DFT results

At the r²SCAN+rVV10 level, a top Ni atom (originally bonded to 5 Cl) carrying 2 Me2amd (the surface has 2 Cl fewer; Me2amd = N,N'-dimethylacetamidinate) on NiCl2(10-14) facet (1.44 nm² cell) shows a Bader charge q of the nickel atom of 1.14 e, a total Bader charge of the ligands of -0.85 e, an outward shift of the Ni atom of 0.45 angstrom, a shortest bond length between the Ni atom and the surface of 2.43 angstrom and a number of surface bonds retained by the Ni atom of 3.